Within PBEsol ΔSCF on r2SCAN+rVV10 geometries, a C atom (in C2H7AlN; bonded to 3 H and C) of the adsorbed product of the step O-AlEt2* + NH3 → O-AlEt(NH2)* + C2H6 (earlier: AlEt3 monomer binds at O-H and loses Et as C2H6) on α-cristobalite SiO2(101) with 4.9 Q³ silanols/nm² (coverage 0.61 per nm²) (remark: its lab check passed, but had no case like this; the product may have lower forms) is found to have a BE(C 1s) relative to E_vac of the surface prior to adsorption (single-line experimental calibration) of 289.76 eV.